Computed values

DFT-r2SCAN gives orthorhombic Y6Fe2Au (Immm, no. 71) a total DOS at the Fermi energy calculated with SOC of 0.85 per eV per atom.
DFT-r2SCAN predicts that monoclinic RhIr2Sn4 (C2/m, no. 12) has a total DOS at the Fermi energy calculated with SOC of 0.39 per eV per atom.